First-principles data

According to r2SCAN+rVV10, La6PtCl11 in C2/m has a cohesive energy with spin-orbit coupling of 4.99 eV/atom.
According to r2SCAN+rVV10, La6OsCl11 in C2/m has a cohesive energy with spin-orbit coupling of 5.05 eV/atom.
At the r²SCAN level, RbOsV2O8 in P-1 shows a cohesive energy with spin-orbit coupling of 5.50 eV/atom.